{"compound": "low-density a-InGaZnO4 (ρ = 5.24 g/cm³)", "system": "In atom (neighbours O at 2.07, 2.09, 2.13, 2.13 and 2.21 Å; nearest metal Ga at 3.03 Å; 2.12 Å from the defect) at an O vacancy (charge +1; the missing O was bonded to 2 In and 2 Zn; nearest metals In at 1.8 Å, In at 2.1 Å, Zn at 2.2 Å, Zn at 2.3 Å and Ga at 3.4 Å)", "method": "LAK on r2SCAN geometries", "remark": "a learned potential made the glass; this form is never the stable one in HSE06", "net s spin on the atom (in its PAW sphere) [electrons]": 0.004, "net p spin on the atom (in its PAW sphere) [electrons]": 0.015, "net d spin on the atom (in its PAW sphere) [electrons]": 0.013}